the second intermediate in the aqueous cleavage of the Si-O bond of Si(OSiH3)(OH)2-OH (a cluster model of SiO2) by HF with H3PO4, 3 further explicit waters, etchant at 1 mol/L, its parts already together, associative path; at this point: adduct
functional: B3LYP-D4/C-PCM
Si(central)–O(leaving) bond length: 1.893 Å
interatomic distance between Si and F in the new bond: 1.717 Å
∠(new bond, bond to LG): 178 degrees

(111) face of bare aluminum, ordered monolayer of C6H6O (R-OH → RO* + ½ H2, R = phenyl)
functional: optB88-vdW on rev-vdW-DF2 geometries
remark: not checked against measurements; a thicker slab binds a little more weakly; a small difference, which magnifies errors
differential reaction energy per molecule from 3.63 to 4.15 molecules/nm² (negative = favorable): -1.8 eV
differential reaction energy per molecule from 4.15 to 4.84 molecules/nm² (negative = favorable): -2.1 eV

CH3CCH2(a) → CH2CCH2(a) + H(a) on the Al-terminated (100) face of NiAl
functional: optB88-vdW//rev-vdW-DF2
remark: not checked against measurements
reaction energy with each species adsorbed separately: -0.46 eV

single molybdenum adatom at a close-packed step of Pd(100)
functional: RPBE
remark: the same calculation in r2SCAN+rVV10 missed its lab check on barriers; the adatom is metastable, as it's lower once it enters or rearranges the surface; it may sink or react before it hops; the slab's magnetism may be an artefact
hop barrier on the terrace at the top of the step: 1.438 eV
hopping activation energy along the base of the step: 0.918 eV
activation energy for hopping down over the step edge, starting at the upper edge: 1.906 eV
EES (hopping), descent saddle relative to terrace saddle: 0.468 eV
exchange barrier for interlayer transport down the step, measured from the upper-edge site: 0.017 eV
EES (exchange), descent saddle relative to terrace saddle: -1.421 eV

amorphous InGaZnO4 with 6.9 OH per nm², band of the wag of SiH2 bonded to two O (mixed with the antisymmetric Si-O stretch of O bonded to Ga and Si; one mode per cell) at the reacting site after the step O-H* + O-SiH2(NHtBu)* → (O)2SiH2* + tBuNH2 (earlier: SiH2(NHtBu)2 binds at O-H and loses NHtBu as tBuNH2), 1.2 nm² cell
functional: rev-vdW-DF2
remark: such values missed their lab check in r2SCAN+rVV10; one small patch, and a learned potential made the glass; the product may have lower forms
ω_harm: 899 cm^-1

monoclinic HfO2 (P21/c), Lu-on-Hf substitution neighboring interstitial Cu, charge -1, spin 1/2, about C1 symmetry, nucleus: O with 4 Hf at 2.08 to 2.30 Å and 1 Cu at 2.22 Å, 2.22 Å from the atom with the most spin
functional: HSE06 hybrid DFT
remark: this charge is never the stable one
¹⁷O HFC principal value Aii (lowest in magnitude): -40.1 MHz
principal component of A(¹⁷O) with the second-largest magnitude: -40.3 MHz
principal component of A(¹⁷O) with the largest absolute value: -70.2 MHz
A_iso^core(¹⁷O): 7.40 MHz

α-cristobalite SiO2(101) with a surface NH2 density of 4.9 nm⁻², surface N atom (bonded to 3 H and Si; donating an H bond to Br, donating an H bond to N; 0.1 Å below the adsorbate-free surface's top heavy atom) beside reacted HBr (split into Br (with no bond to the surface) and H (on N)), coverage 0.61 × 10¹⁴ cm⁻²
functional: r2SCAN+rVV10
remark: one of several forms of this termination; the surface is metastable, as it has a lower form; other products may be lower
d_min(N–H): 1.02 Å
maximum bond distance r_max(N–H): 1.10 Å
nitrogen–silicon bond length: 1.80 Å
r(H···N) as hydrogen-bond donor: 2.17 Å
r(H···Br) as hydrogen-bond donor: 2.01 Å

AlCl2(H2O)-AsH2 + Br2 reaction in water (Al–As bond oxidation, cluster model of AlAs), microsolvated by 3 additional H2O, c(etchant) = 1 mol/L, oxidation in multiple steps
functional: LC-ωPBE-D3(BJ)/SMD//B3LYP-D4
remark: this method missed its lab check; no saddle was found, so a constrained structure stands in for it; includes the metal's uptake of water; the metal may hold too few waters
G_rel(TS1), separated-reactant reference, As–Br formation and Br–Br cleavage, 25 °C: 5.3 kJ/mol